* AuGeMg in F-43m: r²SCAN nearest-neighbour Au–Ge distance 2.68 Å, nearest-neighbour Mg–Au distance 2.68 Å
* Sc12Co5Zn in Immm: r²SCAN dNN(Co–Co) 2.18 Å, nearest-neighbour Sc–Co distance 2.51 Å, nearest-neighbour Sc–Zn distance 2.95 Å
* TlIn2NpBr6 in R3: r2SCAN+rVV10 nearest-neighbour Np–Br distance 2.88 Å, nearest-neighbour In–Br distance 3.13 Å, nearest-neighbour Tl–Br distance 3.21 Å
* LiO12Te2V3 in P-1: r²SCAN nearest-neighbour V–O distance 1.59 Å, nearest-neighbour Te–O distance 1.88 Å, nearest-neighbour Li–O distance 1.92 Å
* Ag2Mn3O8 in C2/m: r2SCAN+U nearest-neighbour Mn–O distance 1.85 Å, nearest-neighbour Ag–O distance 2.15 Å
* F12Rb6Si in R-3: r²SCAN nearest-neighbour Si–F distance 1.70 Å, dNN(F–F) 2.33 Å, nearest-neighbour Rb–F distance 2.70 Å
* F6Hg3O2Ti in R-3m: r2SCAN+rVV10 nearest-neighbour Ti–F distance 1.87 Å, nearest-neighbour Hg–O distance 2.08 Å
* GaHSe in Cm: r2SCAN+rVV10 dNN(H–H) 0.74 Å, dNN(Ga–Ga) 2.43 Å, nearest-neighbour Ga–Se distance 2.46 Å
* Hf2Si2Zr in P4/mbm: r²SCAN dNN(Si–Si) 2.44 Å, nearest-neighbour Hf–Si distance 2.73 Å, nearest-neighbour Zr–Si distance 2.80 Å
* GeIn2Sr in P4/mmm: r²SCAN dNN(In–In) 3.22 Å, nearest-neighbour Sr–Ge distance 3.22 Å
* Au2Ge2LaMg2 in R-3m: r²SCAN nearest-neighbour Au–Ge distance 2.66 Å, nearest-neighbour Mg–Au distance 2.72 Å, nearest-neighbour La–Ge distance 3.17 Å
* As2Ba2Sr in P-3m1: r2SCAN+rVV10 nearest-neighbour Ba–As distance 3.22 Å, nearest-neighbour Sr–As distance 3.46 Å